[r2SCAN+D4] C18H10Cl2O2S2 in P-1, #2, at 1.5 GPa: hole mass (harmonic mean over directions) = 4.013 m_e
[DFT (r2SCAN)] Mg3SSe2 in P3m1, #156: hole mass (harmonic mean over directions) = 0.850 m_e
[DFT (r2SCAN)] CaPb3Ge2O8 in C2, +0.5% uniaxial strain along [010] (remark: doubtful): hole mass (harmonic mean over directions) = 1.853 m_e
[r2SCAN+D3(BJ)] BrI in Cmcm, #63, -3% biaxial strain in the (001) plane, other dimensions held (remark: doubtful): hole mass (harmonic mean over directions) = 0.505 m_e
[r2SCAN+rVV10] W2N3Cl3 in Pm, #6 (remark: doubtful): hole mass (harmonic mean over directions) = 0.795 m_e
[DFT-LDA] LiH3O2 in C2/m, -0.75% biaxial strain in the (001) plane (remark: doubtful): hole mass (harmonic mean over directions) = 2.708 m_e
[DFT (r2SCAN)] delafossite ScCuO2 in R-3m, #166, +3% biaxial strain in the (11-20) plane (remark: doubtful): hole mass (harmonic mean over directions) = 1.058 m_e
[DFT (r2SCAN)] chalcopyrite silver gallium telluride: hole mass (harmonic mean over directions) = 0.165 m_e
[r2SCAN+D3(BJ)] ScHI2 in R3m, #160: hole mass (harmonic mean over directions) = 1.172 m_e, shear modulus (Hill average) = 16.32 GPa, Young's modulus (Hill average) = 41.20 GPa, elastic constant C11 = 91.13 GPa, elastic constant C12 = 31.84 GPa
[SCAN+rVV10] YInAl2N4 in C2/m, #12 (remark: doubtful): hole mass (harmonic mean over directions) = 0.988 m_e
[r2SCAN+D3(BJ)] C8H8N2Se2 in C2/c, #15, at 3 GPa (remark: doubtful): hole mass (harmonic mean over directions) = 1.916 m_e
[MGGAC] Ca2HgO2I2 in C2/m, #12: hole mass (harmonic mean over directions) = 0.940 m_e
[r2SCAN+D3(BJ)] C6H6AlIO2 in P-1, at 2 GPa (remark: doubtful): hole mass (harmonic mean over directions) = 2.535 m_e
[r2SCAN+D3(BJ)] GeP2O6F2 in P-3, #147 (remark: doubtful): hole mass (harmonic mean over directions) = 3.016 m_e
[LAK] wolframite indium tantalate in P2/c, #13, -3% uniaxial strain along [100] (remark: doubtful): hole mass (harmonic mean over directions) = 2.295 m_e
[rSCAN] Ge2H12B2N2 in P21/c (remark: doubtful): hole mass (harmonic mean over directions) = 2.418 m_e